formula & space group & experiment & functional & shear elastic modulus [GPa] & tensile modulus [GPa] \\
\hline
Rh$_8$H$_7$ & Fm-3m, cubic & - & DFT-PBEsol & 69 & 190 \\
Sc2CoAs & Pmmn & - & DFT (r2SCAN) & 43 & 111 \\
ScRu$_3$Be$_2$Al$_6$ & P6/mmm, hexagonal & - & DFT-PBEsol & 98 & 242 \\
BaHgTe$_2$ & I4/mcm, tetragonal & - & r2SCAN+rVV10 & 23 & 57 \\
Na6Ag4Mg5Si5O20 & Pc & - & r2SCAN+rVV10 & 32 & 86 \\
Y2BiSb & P4/mmm & - & DFT (r2SCAN) & 38 & 95 \\
Ca2BiCl & I41/amd & - & DFT (r2SCAN) & 15 & 38 \\
beta-MnTe$_2$O$_5$ & - & - & r2SCAN+U & 29 & 74 \\
Ba2Pd6Si & R-3m & - & DFT (r2SCAN) & 30 & 82 \\
BaLa$_2$Te$_4$ & I-42d, tetragonal & - & r2SCAN+rVV10 & 26 & 66 \\
Fe$_2$GaB$_2$ & I4$_1$/amd, tetragonal & - & DFT (r2SCAN) & 110 & 285 \\
YCo3B2 & P6/mmm & - & DFT (r2SCAN) & 140 & 344 \\
Hf$_2$Zr$_2$TiC$_3$N$_2$ & C2/m, monoclinic & - & DFT-PBEsol & 191 & 460 \\
Rb$_2$PtH$_4$ & P4$_2$/mnm, tetragonal & - & DFT (r2SCAN) & 7 & 18 \\
W$_3$Ni$_4$Pt$_2$ & Immm, orthorhombic & - & DFT (r2SCAN) & 117 & 309 \\
Ba$_2$La$_3$Al$_2$O$_9$ & I4/mmm, tetragonal & - & DFT (r2SCAN) & 64 & 166 \\
τ-MnAl & P4/mmm & - & DFT (r2SCAN) & 83 & 193 \\
Sn$_2$Ta$_2$O$_7$ & C2/c, monoclinic & - & DFT (r2SCAN) & 31 & 74 \\
Hf$_2$CuSi$_2$PSe & P4/nmm, tetragonal & - & r2SCAN+rVV10 & 77 & 188 \\
CsTh$_2$As$_2$P & P3m1, trigonal & - & r2SCAN+rVV10 & 28 & 71 \\
4H-GaAs & - & GaAs (F-43m): shear modulus 46.6 GPa, Young's modulus 117 GPa & DFT (r2SCAN) & 47 & 117 \\
Hf$_4$TeO$_{10}$ & P-1, triclinic & - & DFT (r2SCAN) & 76 & 193 \\
TiVRe$_{10}$N$_6$ & P3m1, trigonal & - & DFT (r2SCAN) & 239 & 596 \\
La$_{17}$Cu$_6$CmO$_{36}$ & C2/m, monoclinic & - & r2SCAN+U & 53 & 141 \\